compound & space group & functional & remark & result \\
\hline
RhNiSb & P4/nmm & LDA & doubtful: it includes the strain energy of another functional's geometry & formation energy per atom -0.18 eV/atom \\
Y₂ScNa₃O₆ & C2/m & r²SCAN & - & mass density 4.104 g/cm³; mean nearest-neighbour distance 2.247 Å; a-axis lattice constant 5.753 Å; cell parameter along the b axis 9.974 Å; c lattice constant 5.790 Å; β (conventional cell) 109.2 ° \\
NaMg₂AlS₄ & I4̄2m & r²SCAN & doubtful & reciprocal of the direction-averaged inverse hole effective mass 1.897 m_e \\
Zr₂TaSe₄Te₂ & P3m1 & r2SCAN+D3(BJ) & - & average DOS within approximately ±0.2 eV of the Fermi level 0.367 states/eV per atom \\